Calculated properties

We ran HSE06 hybrid DFT on Ag2SeO4 (Fddd) and found that its computed largest spacing between adjacent energy levels near the Fermi level is 2.193 eV and its computed gap between the highest occupied and lowest unoccupied levels is 2.193 eV.
When Ga4Co5Mg(110) surface (P4/mmm) (slab thickness = 8.1 Å) is calculated with r2SCAN meta-GGA (remark: doubtful), the average distance from each atom to its closest neighbor is 2.453 Å, the separation of the film's two opposite outermost atomic planes is 6.972 Å and the shortest interatomic distance is 2.390 Å.
We ran TM on W4TaTi (Cmmm) (remark: doubtful: it includes the strain energy of another functional's geometry) and found that its formation energy is -0.08 eV/atom.
We ran HSE06 hybrid DFT on a substitutional O impurity at the N site (O_N) (site 4 of 4) in Al2Ga3InN6 (Pmm2) (4.17% O doping) and found that its computed largest spacing between adjacent energy levels near the Fermi level is 2.279 eV and its computed gap between the highest occupied and lowest unoccupied levels is 0.000 eV.
When a neutral Ge vacancy (site 1 of 2) in Al2Ge2O7 (P21/m) (44-atom cell) is calculated with r2SCAN meta-GGA, the largest local spin magnetic moment μ_spin is 0.756 μ_B.
We ran DFT (PBEsol) on Pt3LaSb(100) surface (I4mm) (slab thickness = 6.2 Å) and found that its DOS within ~0.2 eV of E_F is 0.567 states/eV per atom.
We ran r2SCAN meta-GGA on a substitutional Ba impurity at the Rb site (Ba_Rb) (5-fold site) in RbSO2H (C2/m) (1/8 substitution) (remark: doubtful) and found that its computed largest spacing between adjacent energy levels near the Fermi level is 1.305 eV.
We ran HISS on Pb2UTeO8(001) surface (P2_1/c) (slab thickness = 11.9 Å) and found that its computed energy band gap is 4.43 eV.
When a neutral Sn vacancy in a sheet of LiSnBr3 (20-atom cell) is calculated with HSE06 hybrid DFT (remark: doubtful), the EA is 4.97 eV.
When a neutral Au antisite on the Si site (Au_Si) in AuLaSi (P6_3mc) (cell size N_atoms = 24) is calculated with optB88-vdW, the DOS within ~0.4 eV of E_F is 0.580 states/eV per atom.
When Mo3V2Nb4(10-10) surface (P-3m1) (slab thickness = 7.8 Å) is calculated with DFT (PBEsol), the DOS within ~0.2 eV of E_F is 1.120 states/eV per atom.
We ran r2SCAN meta-GGA on CoIr(10-11) surface (P-3m1) (slab thickness = 6.6 Å) and found that its surface energy σ is 2.77 J m⁻².
We ran r2SCAN meta-GGA on the (010) surface of La3NTeSe (P21/m) (8.4 Å film) and found that its vacuum work function is 2.81 eV.
We ran r2SCAN meta-GGA on a two-dimensional structure of ordered GaTe0.5Se0.25S0.25 and found that its unit cell dimension a is 3.901 Å, its b-axis lattice constant is 13.40 Å and its separation of the outermost nuclei along the surface normal is 5.224 Å.
We ran r2SCAN meta-GGA on a neutral Rh vacancy in RhF3 (Fd-3m) (32-atom cell, F-rich) and found that its formation energy E_f is -2.15 eV.
We ran SevenNet-l3i5 (machine-learned potential) on Ga4Al2N3As2P (R3) and found that its incompressibility is 74 GPa.